Simulation summary

1. SnGe2 [#156], B substituting for Ge (next to 4 Ge), 1 in every 16 substituted: DFT-LDA density of states within about 0.4 eV of the Fermi energy 0.121 states/eV per atom
2. InAgLi2 [#216]: rev-vdW-DF2 density of states within about 0.4 eV of the Fermi energy 0.334 states/eV per atom
3. RuNbB [#189]: DFT (PBE) density of states within about 0.4 eV of the Fermi energy 0.572 states/eV per atom
4. Co6MoTa [#187], neutral Co-site vacancy (site 2 of 2), calculated in a cell of 24 atoms: r2SCAN meta-GGA density of states within about 0.4 eV of the Fermi energy 0.892 states/eV per atom
5. Hf6O [#163]: DFT (PBEsol) density of states within about 0.4 eV of the Fermi energy 0.599 states/eV per atom
6. Ti3ZrSi4 [#6]: r2SCAN meta-GGA density of states within about 0.4 eV of the Fermi energy 0.350 states/eV per atom
7. hexagonal close-packed Os, Ru at a substitutional site, 1 in every 36 substituted: DFT (PBEsol) density of states within about 0.4 eV of the Fermi energy 0.570 states/eV per atom
8. Sn3CGe2 [#156]: DFT (PBEsol) (remark: doubtful) density of states within about 0.4 eV of the Fermi energy 0.160 states/eV per atom
9. hexagonal NiMg2 [#180]: r2SCAN meta-GGA density of states within about 0.4 eV of the Fermi energy 0.477 states/eV per atom
10. Ni2CuAl3 [Cmmm], neutral Cu-on-Ni antisite, 24-atom cell: DFT (PBEsol) density of states within about 0.4 eV of the Fermi energy 0.269 states/eV per atom
11. Si5C3Ge2 [#8], Bi substituting for Si (site 5 of 5), 1 in every 15 substituted: rev-vdW-DF2 density of states within about 0.4 eV of the Fermi energy 0.149 states/eV per atom
12. Al7SrBaGe [#99], neutral O in an interstitial position, calculated in a cell of 30 atoms: DFT (PBE) density of states within about 0.4 eV of the Fermi energy 0.311 states/eV per atom
13. Os4Al13 [#12]: WC density of states within about 0.4 eV of the Fermi energy 0.253 states/eV per atom
14. Sn3Ge5 [Pm], Sb substituting for Sn (site 6 of 6), 16.7% Sb: r2SCAN meta-GGA density of states within about 0.4 eV of the Fermi energy 0.245 states/eV per atom
15. Nb2Ti2CN3 [#139]: r2SCAN meta-GGA density of states within about 0.4 eV of the Fermi energy 0.394 states/eV per atom
16. YCI [#12]: DFT-LDA density of states within about 0.4 eV of the Fermi energy 0.262 states/eV per atom